Simulation summary

formula; case; functional; remark; result
AlN; H(N) defect, defects of charge +2 at 1×10²⁰ cm⁻³, no scattering by free electrons or holes, mean over crystal directions; PBEsol (partly with r²SCAN force constants) + T-matrix and Boltzmann transport; "the same calculation in r2SCAN missed its lab check on dopants that give free carriers; the defect's scattering is probably a little low"; "lattice thermal conductivity at 300 K with a boundary scattering length of 20 nm 26.4 W/mK; lattice thermal conductivity at 300 K with a boundary scattering length of 100 nm 52.3 W/mK; lattice thermal conductivity at 300 K with a boundary scattering length of 1000 nm 89.7 W/mK"
bare monoclinic HfO2(001); ordered monolayer of the thiol C18H38S (R-SH → RS* + H*, R = octadecyl, H* on a surface anion), 2.53 molecules per nm², 2 per cell; BEEF-vdW on rev-vdW-DF2 geometries; "not checked against measurements; includes a rearrangement of the surface"; energy change per molecule on reaction of the gas with the uncoated surface (negative if energy is released) -2.17 eV
gas-phase dissociative ionization e⁻ + SiH2(thf) → SiH2 + THF⁺ + 2 e⁻; thf: tetrahydrofuran; ωB97M-V//ωB97X-D3(BJ); not checked against measurements; E_th (thermochemical, 0 K) 10.16 eV
fragmentation of adsorbed Ti(C2H5)(CH3)Cl2 into Ti(CH3)Cl2 and C2H5 adspecies on Al-terminated Al3Ti(110); -; r²SCAN+rVV10//rev-vdW-DF2; "this method puts whole depositions too far uphill; may include the slab's own magnetism"; ΔE_r (each adsorbed species calculated separately) 0.23 eV